Within r2SCANh, BiNi2ScO6 [R3, #146] is found to have an E_g (r2SCANh) of 2.03 eV and a difference between the direct and fundamental band gaps (r2SCANh) of 0.09 eV. Ni3Fe5AlCr3O15N [Cm] was studied in r2SCANh, where its E_g (r2SCANh) equals 1.85 eV and its difference between the direct and fundamental band gaps (r2SCANh) equals 0.50 eV. orthorhombic samarium chromite was studied in r2SCANh (remark: 4f levels left out), where its E_g (r2SCANh) equals 3.88 eV and its difference between the direct and fundamental band gaps (r2SCANh) equals 0.07 eV. Within r2SCANh, Sr2MgMn2P2O2 [P-3m1, #164] is found to have an E_g (r2SCANh) of 2.02 eV and a difference between the direct and fundamental band gaps (r2SCANh) of 0.00 eV. Li2NiMn2AlO8 [C2/m] was studied in r2SCANh, where its E_g (r2SCANh) equals 1.56 eV and its difference between the direct and fundamental band gaps (r2SCANh) equals 0.27 eV. Within r2SCANh, Ca3ZnCoO6 [R-3c, #167] is found to have an E_g (r2SCANh) of 2.14 eV and a difference between the direct and fundamental band gaps (r2SCANh) of 0.08 eV. Tm2Cr2O7 [I41/a] was studied in r2SCANh (remark: 4f levels left out), where its E_g (r2SCANh) equals 1.35 eV and its difference between the direct and fundamental band gaps (r2SCANh) equals 0.24 eV. Within r2SCANh, double perovskite Sr2CrOsO6 [R-3, #148] is found to have an E_g (r2SCANh) of 2.01 eV and a difference between the direct and fundamental band gaps (r2SCANh) of 0.52 eV.